With RPBE on rescaled r²SCAN geometries, we obtain for B trapped at a vacancy of Al in Mo3Al in Pm-3n (B next to 12 Mo) (remark: not checked against measurements) a vacancy trapping energy of interstitial boron neglecting zero-point energy (positive when trapping is favorable) of 4.05 eV and an Eb(B–vacancy) for interstitial B (positive = bound, incl. r²SCAN ZPE) of 4.12 eV.